Computed values

* Ti at the Σ9 (114)[1-10] symmetric tilt grain boundary in bcc Mo, substituting for Mo 2.6 Å from the boundary plane, one solute atom per 0.84 nm²: r2SCAN meta-GGA (remark: this method missed its lab check) solute segregation energy, referenced to a substitutional site in bulk Mo (negative values favour segregation) 0.10 eV